First-principles data

When Mn9Ag2IrN3 [P-3m1, #164] is calculated with DFT-LDA (remark: doubtful: it includes the strain energy of another functional's geometry), the energy of mixing from Mn3IrN and Mn3AgN in the Pm-3m structure is 1.419 meV/atom.

When Mn9AgIr2N3 [P-3m1, #164] is calculated with DFT-LDA (remark: doubtful: it includes the strain energy of another functional's geometry), the energy of mixing from Mn3IrN and Mn3AgN in the Pm-3m structure is 7.903 meV/atom.